Formula	Symmetry	System	observed	Functional	Remark	Result
Al4TeSeS2	Pm	-	-	PBEsol	-	ρ_calc 3.041 g/cc; average nearest-neighbor distance ⟨d_NN⟩ 2.363 Å; cell parameter a 5.765 Å; b-axis length 3.789 Å; c 9.466 Å; cell angle beta (conventional cell) 91.04 deg
Mo2W2SSe7	P3m1	-	-	GFN1-xTB (tight binding)	-	electron effective mass 0.99 mₑ
TaFeSe4	Cmmm	-	-	PBE	not the ground state	magnetic moment 0.28 μB per atom
SrCsI3	P1	-	-	PBE0@PBE	-	computed energy gap 5.32 eV
TiK2O3	Immm	-	-	MACE-MPA-0 (machine-learned potential)	-	V/N 14.0 Å³/atom
Zn3Ge3P4Br4	Imm2	-	-	PBE	-	formation energy per atom -0.12 eV/atom
cubic SnCsBr3	Pm-3m	-	-	LDA (VWN)	-	hole effective mass (harmonic mean over directions) 0.047 mₑ
NiPtMn2	Pmmm	-	-	PET-OMat-S (machine-learned potential)	-	bulk elastic modulus 139 GPa
Mo3TiN4	C2/m	-	-	revPBE+SOC	doubtful: it includes the strain energy of another functional's geometry	formation energy per atom -0.53 eV/atom
WMoTe4	-	sheet, +2.4% biaxial strain in its plane	-	PBE+rVV10L	-	electron effective mass 0.36 mₑ
Ti8CN3	C222	+3.6% biaxial strain in the (001) plane	-	r²SCAN	-	density of states N(E) averaged over approximately E_F ± 0.4 eV 0.495 states/eV per atom; elastic strain energy 30.19 meV atom⁻¹; mean in-plane stress (negative in compression) 10.22 GPa
TlSbO2	P4mm	-0.75% biaxial strain in the (001) plane	-	PBE+D3(BJ)	-	strain perpendicular to the (001) plane 0.867 %
W4S3Se5	Cm	-	-	GFN1-xTB (tight binding)	-	V/N 18.1 Å³/atom
RhRu11	Amm2	-2.4% biaxial strain in the (010) plane	-	r2SCAN+D3(BJ)	-	computed energy gap 0.00 eV
TiSiC2	P3m1	+2% biaxial strain in the (0001) plane	-	PBEsol	-	static ε_r 19.6
PdAuGe2	Pmn21	-	-	SCAN	-	computed energy gap 0.00 eV
CoBiO3	P4mm	at 5 GPa	-	PET-MAD-S 1.6 (machine-learned potential)	-	V/N 10.8 Å³/atom
SiO2	C2/c	-	SiO2 (amorphous, quartz glass): static permittivity = 3.8	PBE	-	static ε_r 4.0
Zn2Nb	Fd-3m	-	-	PBEsol	doubtful	density of states N(E) averaged over approximately E_F ± 0.2 eV 0.354 states/eV per atom
Ga3Li	Pm-3m	-0.8% biaxial strain in the (111) plane	-	LDA	-	density of states N(E) averaged over approximately E_F ± 0.2 eV 0.328 states/eV per atom; elastic strain energy 0.452 meV atom⁻¹; mean in-plane stress (negative in compression) -0.673 GPa
VTa3O10	Pm	+1.6% biaxial strain in the (001) plane, other dimensions held	-	r²SCAN	-	computed smallest valence-to-conduction band gap at the same k-point 1.792 eV
MoReS2Se2	-	2D slab, +1% biaxial strain in its plane	-	PBE	-	average nearest-neighbor distance ⟨d_NN⟩ 2.440 Å; height difference Δz between the highest and lowest atoms 3.380 Å; shortest S–neighbor distance in the first coordination shell 2.374 Å; longest S bond length in the first coordination shell 2.484 Å
Na2Li3VO5	C2/c	-	-	r²SCAN	-	largest local magnetic moment (spin contribution) 0.000 Bohr magnetons
ReMoW2Te8	Pm	-	-	PBE+D3(BJ)	-	density of states N(E) averaged over approximately E_F ± 0.4 eV 0.391 states/eV per atom
InBAsSb	R3m	-	-	LAK	-	V/N 24.4 Å³/atom
GeSSe	-	sheet, +2.4% uniaxial strain in its plane, at right angles to a shortest lattice vector	-	CHGNet 0.3.0 (machine-learned potential)	-	elastic strain energy 1.179 meV atom⁻¹; uniaxial stress (tension positive) 0.167 N/m
La3GdPt4Bi4	P-43m	+1.5% uniaxial strain along [001], other dimensions held	-	r²SCAN	-	largest local magnetic moment (spin contribution) 6.827 Bohr magnetons
ReWSSe3	P3m1	-	-	LDA	-	formation energy per atom -0.44 eV/atom
WSnSe4	P-6m2	-	-	rev-vdW-DF2	-	ρ_calc 7.416 g/cc; average nearest-neighbor distance ⟨d_NN⟩ 2.652 Å; cell parameter a 3.508 Å; c 12.99 Å; ⟨d⟩ from the Se site to its 3 NNs 2.652 Å
SnHfZn2O6	R3	at 4 GPa	-	WC	-	computed smallest valence-to-conduction band gap at the same k-point 2.783 eV
Re3N	P-6m2	+3% biaxial strain in the (11-20) plane, other dimensions held	-	r²SCAN	doubtful: the k-mesh, or the interpolation on it, may be too coarse	density of states N(E) averaged over approximately E_F ± 0.2 eV 0.469 states/eV per atom; average Fermi velocity 5.728 10⁵ m/s
Zn3Mg2O5	Cm	+1.5% uniaxial strain along [100], other dimensions held	-	SevenNet-l3i5 (machine-learned potential)	-	elastic strain energy 1.810 meV atom⁻¹; uniaxial stress (tension positive) 3.104 GPa